BeO (space group P42/mnm), neutral Be vacancy, 32-atom cell, Be-rich; PBEsol+D3(BJ) (remark: doubtful: it includes the strain energy of another functional's geometry); formation energy: 9.16 eV